α-cristobalite SiO2(101) containing 4.9 Si–H bonds per nm², O atom (in HO2; bonded to H and O) of reacted O2 (turned into HO2 (with H from the slab, on Si)), coverage = 0.61/nm2
functional: r2SCAN on r2SCAN+rVV10 geometries
remark: other products may be lower
O Bader charge (ground state): -0.64 e

Mo(110)-(2×1) with 0.5 ML of O in threefold hollow sites, O atom (in C12H27HfO3; bonded to C and Hf; one of 3 alike) of reacted Hf(OtBu)4 (split into C12H27HfO3 (on O) and C4H9O (on Mo)), coverage = 0.55/nm2
functional: r2SCAN on r2SCAN+rVV10 geometries
remark: other products may be lower
O Bader charge (ground state): -1.21 e
Bader charge on O in the core-hole state, including the charge of the hole: -0.71 e
Bader electron gain ΔN of the adsorbate in response to core ionization (overestimates the transferred charge): 0.37
initial-state O 1s CLS range over like atoms (max − min): 0.19 eV

monoclinic HfO2 (P21/c), La on Hf's site next to Sn on Hf's site, charge -1
functional: r²SCAN
q_Bader(O) for one atom 0.9 Å from the defect center: -1.30 e
q_Bader(O) for one atom 2.2 Å from the defect center: -1.31 e
q_Bader(O) for one atom 2.3 Å from the defect center: -1.30 e
q_Bader(O) for one atom 2.6 Å from the defect center: -1.34 e
q_Bader(Hf) for one atom 2.9 Å from the defect center: 2.63 e
q_Bader(Hf) for one atom 3.1 Å from the defect center: 2.64 e

monoclinic ZrO2 (P21/c), Si on Zr's site next to Sr on Zr's site, charge -2
functional: r²SCAN
q_Bader(O) for one atom 0.5 Å from the defect center: -1.51 e
q_Bader(Zr) for one atom 2.5 Å from the defect center: 2.62 e
q_Bader(O) for one atom 2.7 Å from the defect center: -1.51 e
net Bader charge of one oxygen atom located 2.8 Å from the center of the defect, for the lower-valued of 2 kinds of site there: -1.35 e
Bader charge of one O atom 2.8 Å from the defect center (higher value of the 2 types at that distance): -1.29 e
net Bader charge of one oxygen atom located 2.9 Å from the center of the defect, for the lower-valued of 2 kinds of site there: -1.48 e

hafnium zirconium oxide HfZrO4 (#7), defect pair of tantalum replacing hafnium and fluorine replacing oxygen, -2 charge state, polar o-phase, Hf and Zr ordered on alternate (001) planes, O site with O–Hf = 2.13–2.25 Å (×2) and O–Zr = 2.13–2.26 Å (×2)
functional: r²SCAN
q_Bader(O) for one atom 3.7 Å from the defect center: -1.33 e
q_Bader(O) for one atom 4.0 Å from the defect center: -1.34 e
q_Bader(O) for one atom 4.4 Å from the defect center: -1.34 e
q_Bader(Zr) for one atom 4.4 Å from the defect center: 2.38 e
O Bader charge averaged over 2 atoms located 5.7 Å from the center of the defect: -1.33 e
q_Bader(O) for one atom 5.9 Å from the defect center: -1.33 e

bixbyite Sc2O3, defect pair of a vacant scandium site and nitrogen replacing oxygen, charge +2, on the Sc site with 6 O at 2.08 to 2.16 Å, atom: O with 1 N at 1.27 Å and 3 Sc at 2.33 to 2.53 Å, 1.3 Å from the defect
functional: r²SCAN
net Bader charge on O in the ground state: -0.75 e
defect-induced change in the Bader charge on oxygen: 0.63 e

monoclinic Ga2O3, defect pair of titanium replacing gallium and lithium replacing gallium, charge -1, on the Ga site with 6 O at 1.94 to 2.07 Å, atom: O with 1 Ti at 1.79 Å, 1 Ga at 1.84 Å and 1 Li at 2.21 Å, 1.8 Å from the defect
functional: r²SCAN
net Bader charge on O in the ground state: -1.18 e
defect-induced change in the Bader charge on oxygen: 0.12 e

alpha-Al2O3, defect pair of a vacant oxygen site and gallium replacing aluminum, charge -2, atom: O with 3 Al at 1.82 to 1.90 Å and 1 Ga at 2.15 Å, 1.9 Å from the defect
functional: r²SCAN
net Bader charge on O in the ground state: -1.61 e
defect-induced change in the Bader charge on oxygen: 0.07 e

rhombohedral perovskite AlLaO3, defect pair of magnesium replacing aluminum and calcium replacing lanthanum, charge 0, atom: O with 1 O at 1.54 Å, 1 Al at 1.89 Å, 1 Ca at 2.32 Å and 2 La at 2.54 to 3.16 Å, 2.3 Å from the defect
functional: r²SCAN
net Bader charge on O in the ground state: -0.83 e

wurtzite ZnO(10-10) hydroxylated to 3.0 terminal and 3.0 bridging OH plus 3.0 adsorbed H2O per nm², surface O atom (bonded to 3 Zn, and to Al of the adsorbate; 1.5 Å below the adsorbate-free surface's top heavy atom) beside the adsorbed product of the step O-H* + AlCl3 → O-AlCl2* + HCl, coverage = 0.75/nm2
functional: r2SCAN on r2SCAN+rVV10 geometries
remark: the product may have lower forms
O Bader charge (ground state): -1.43 e
Bader charge on O in the core-hole state, including the charge of the hole: -0.88 e

hydroxylated hexagonal La2O3(0001), with 10.0 OH per nm², surface O atom (bonded to H and 2 La, and to Ta of the adsorbate; donating an H bond to O; 0.1 Å above the adsorbate-free surface's top heavy atom) beside the adsorbed product of the step O-H* + Ta(NMe2)5 → O-Ta(NMe2)4* + HNMe2, coverage 0.83 per nm²
functional: r2SCAN on r2SCAN+rVV10 geometries
remark: one of several forms of this termination; the surface is metastable, as it has a lower form; the product may have lower forms
O Bader charge (ground state): -1.32 e

a-Ta2O5 functionalized with OH at 4.7 groups/nm², surface O atom (bonded to 2 Ta, and to Si of the adsorbate; 1.8 Å below the adsorbate-free surface's top heavy atom) beside reacted SiMe3Cl (split into C3H9Si (on O) and Cl (with no bond to the surface)), coverage = 0.79/nm2
functional: r2SCAN on r2SCAN+rVV10 geometries
remark: one small patch, and a learned potential made the glass; the surface is metastable, as it has a lower form; other products may be lower
O Bader charge (ground state): -1.45 e
Bader charge on O in the core-hole state, including the charge of the hole: -0.87 e

α-quartz GeO2 (#152), defect pair of hydrogen at an interstitial site and a vacant germanium site, q = -3
functional: r²SCAN
q_Bader(O) for one atom 2.1 Å from the defect center: -1.27 e
q_Bader(O) for one atom 2.2 Å from the defect center: -1.22 e
q_Bader(O) for one atom 2.5 Å from the defect center: -1.22 e
q_Bader(O) for one atom 2.6 Å from the defect center: -1.22 e
q_Bader(Ge) for one atom 3.3 Å from the defect center: 2.44 e
Ge Bader charge averaged over 2 atoms of the type with the lower signed value among 2 types 3.4 Å from the defect center: 2.43 e

tantalum nitride Ta5N6 (#193), oxygen interstitial migration, at the highest-energy transition state for diffusion along [001], O coordinated by 1 N and 2 Ta
functional: r²SCAN
remark: the real crystal is probably full of vacancies, unlike this ideal one
Bader charge on O: -0.96 e
V_Bader(O): 9.3 Å^3

cubic Y2O3 (#206), defect pair of silicon replacing yttrium and fluorine replacing oxygen, charge +2, on the Y site with 6 O at 2.25 to 2.33 Å, atom: O with 1 Si at 1.69 Å and 3 Y at 2.42 to 2.54 Å, 1.7 Å from the defect
functional: r²SCAN
net Bader charge on O in the ground state: -1.58 e
defect-induced change in the Bader charge on oxygen: -0.11 e

bare W(110) slab, O atom (in C5H7CuO2; bonded to C and Cu, and to W of the surface) of the adsorbed product of the step Cu(acac)2 → Cu(acac)* + acac*, coverage = 0.88/nm2
functional: r2SCAN on r2SCAN+rVV10 geometries
remark: the product may have lower forms
O Bader charge (ground state): -1.11 e
Bader charge on O in the core-hole state, including the charge of the hole: -0.74 e
Bader electron gain ΔN of the adsorbate in response to core ionization (overestimates the transferred charge): 0.75